crystal & symmetry & case & method & remark & surface energy [J/m²] \\
\hline
Y3Cu2Al9 & No. 71 & (010) surface plane & r2SCAN & - & 1.4 \\
Si4O7S2 & C2 & (11-1) surface & r2SCAN & - & 1.2 \\
Ru2B & No. 187 & (20-23) surface plane & r2SCAN & - & 3.0 \\
Li6Cu4MgZn4Si5S20 & I-4 & (312) surface & r2SCAN & - & 0.6 \\
monoclinic ScOF & P21/c & (100) surface & r2SCAN & - & 0.9 \\
Nb3GaSi5 & No. 152 & (02-21) surface plane & r2SCAN & - & 2.1 \\
SnGe9 & No. 82 & (100) surface plane & r2SCAN+rVV10 & may be polar & 1.2 \\
CaScHf3N5 & No. 160 & (0001) surface plane & r2SCAN & - & 1.7 \\
Hf2W3Al & R-3m & (01-15) surface & r2SCAN & - & 2.5 \\
YAgF4 & Cm & (40-1) surface & r2SCAN & - & 0.6 \\
Ti4CoBe3 & No. 166 & (11-23) surface plane & r2SCAN & - & 2.5 \\
CuBeO2 & No. 131 & (100) surface plane & r2SCAN+U & may be polar & 1.6 \\